Q: What does MACE-MPA-0 (machine-learned potential) give for Ti2NiAl3 [Pmm2]?
A: The volume is 15 A^3/atom.

Task: estimate the GGA-PBEsol result for AlBSF4 [F-43m].
Answer: volume 12 A^3/atom